First-principles data

[HSE06] (001)Si/SiO2 structure at 1.5% equibiaxial compressive strain, Si atom (bonded to 3 O at 1.61 to 1.63 Å and 1 Si at 2.32 Å; 0.5 Å into the Si from the interface) in a stack (remark: one small model of the interface): ground-state intrinsic atomic orbital (IAO) charge on the silicon atom = 1.45 e
[HSE06] SiO2 on a 4H-SiC(11-20) substrate, Si atom (bonded to 2 O at 1.61 to 1.63 Å and 2 C at 1.89 to 1.92 Å; bonded to the added C; 0.8 Å into the amorphous SiO2 from the interface) at interstitial C (charge 0; 0.8 Å into the amorphous SiO2 from the interface) in a stack (remark: one small model of the interface; atoms move off their sites): ground-state intrinsic atomic orbital (IAO) charge on the silicon atom = 1.46 e